{"formula": "Bi3Cu3O11", "sg": "Pn-3", "xc": "r2SCAN", "net magnetic moment μ [μB per atom]": 0.2}
{"formula": "half-Heusler ZrNiGe", "sg": "F-43m", "xc": "r2SCAN", "net magnetic moment μ [μB per atom]": 0.0}
{"formula": "intermetallic MnIrAl2", "sg": "I4/mmm", "xc": "r2SCAN", "net magnetic moment μ [μB per atom]": 0.0}
{"formula": "platinum cadmium gallium silicide (Pt4CdGa4Si3)", "sg": "R3m", "xc": "revTPSS", "net magnetic moment μ [μB per atom]": 0.0}
{"formula": "strontium gold fluoride (SrAu2F8)", "sg": "P4/nnc", "xc": "r2SCAN+rVV10", "net magnetic moment μ [μB per atom]": 0.0}
{"formula": "beryllium", "sg": "P63/mmc", "xc": "r2SCAN+rVV10", "net magnetic moment μ [μB per atom]": 0.0}
{"formula": "CuGe12Si16P3", "sg": "P1", "xc": "r2SCAN+rVV10", "net magnetic moment μ [μB per atom]": 0.0}
{"formula": "barium lanthanum aluminum oxide (BaLa3Al4O12)", "sg": "Im-3m", "xc": "r2SCAN", "remark": "the magnetic order is undecided", "net magnetic moment μ [μB per atom]": 0.0}
{"formula": "Li3Mg2Zn7In3Se2S13", "sg": "P1", "xc": "r2SCAN+rVV10", "net magnetic moment μ [μB per atom]": 0.0}
{"formula": "lithium gallium telluride", "sg": "Pna21", "xc": "r2SCAN", "net magnetic moment μ [μB per atom]": 0.0}
{"formula": "cobalt iron silicide (Co2FeSi)", "sg": "Cmcm", "xc": "r2SCAN", "net magnetic moment μ [μB per atom]": 1.5, "lab value": "Co2FeSi (L2_1): saturation moment per atom 1.5 μB"}
{"formula": "intermetallic PaCo2Ga", "sg": "Fm-3m", "xc": "r2SCAN", "net magnetic moment μ [μB per atom]": 0.5}
{"formula": "intermetallic Li2Au3", "sg": "P4132", "xc": "r2SCAN", "net magnetic moment μ [μB per atom]": 0.0}
{"formula": "YAgP2S6", "sg": "Cc", "xc": "r2SCAN+U+rVV10", "net magnetic moment μ [μB per atom]": 0.0}
{"formula": "α-B2O3", "sg": "P3121", "xc": "HSEsol", "net magnetic moment μ [μB per atom]": 0.0}
{"formula": "Sn2O3", "sg": "Pca21", "xc": "r2SCAN+rVV10", "net magnetic moment μ [μB per atom]": 0.0}
{"formula": "AlTi36N40", "sg": "P-4", "xc": "r2SCAN", "net magnetic moment μ [μB per atom]": 0.0}
{"formula": "sodium copper oxide (NaCu3O4)", "sg": "Pm-3n", "xc": "r2SCAN+U", "net magnetic moment μ [μB per atom]": 0.1}
{"formula": "ordered In0.5Al0.5As", "sg": "Pca21", "xc": "r2SCAN", "net magnetic moment μ [μB per atom]": 0.0}
{"formula": "SrLaIn2As3", "sg": "P63mc", "xc": "r2SCAN+rVV10", "net magnetic moment μ [μB per atom]": 0.0}
{"formula": "CuGa15As15At", "sg": "Cm", "xc": "r2SCANh", "net magnetic moment μ [μB per atom]": 0.0}
{"formula": "tin tetraborate", "sg": "P2/c", "xc": "r2SCAN", "net magnetic moment μ [μB per atom]": 0.0}
{"formula": "ordered Cs0.5Rb0.5Hf2Zr2N5", "sg": "P-3m1", "xc": "r2SCAN", "net magnetic moment μ [μB per atom]": 0.0}
{"formula": "calcium lutetium zirconium sulfide (CaLu2ZrS6)", "sg": "C2/m", "xc": "r2SCAN+rVV10", "net magnetic moment μ [μB per atom]": 0.0}
{"formula": "Pb35Bi2Ti11O72", "sg": "Pm", "xc": "r2SCAN+rVV10", "net magnetic moment μ [μB per atom]": 0.0}
{"formula": "CuNb3O8", "sg": "P21/m", "xc": "r2SCAN+U+rVV10", "net magnetic moment μ [μB per atom]": 0.0}
{"formula": "ZrPt5Al", "sg": "Cmmm", "xc": "r2SCAN", "net magnetic moment μ [μB per atom]": 0.0}
{"formula": "yttrium cadmium selenide (Y2CdSe4)", "sg": "Pnma", "xc": "r2SCAN+rVV10", "net magnetic moment μ [μB per atom]": 0.0}
{"formula": "silver chromium sulfide (Ag3Cr4S8)", "sg": "R3m", "xc": "r2SCAN", "remark": "the magnetic order is undecided", "net magnetic moment μ [μB per atom]": 0.7}
{"formula": "CuGa2AsS2", "sg": "I-4m2", "xc": "r2SCAN", "net magnetic moment μ [μB per atom]": 0.0}
{"formula": "cubic Y2O3", "sg": "Ia-3", "xc": "r2SCAN0", "net magnetic moment μ [μB per atom]": 0.0}
{"formula": "GaCrS3", "sg": "P31c", "xc": "r2SCAN+rVV10", "remark": "the magnetic order is undecided", "net magnetic moment μ [μB per atom]": 0.6}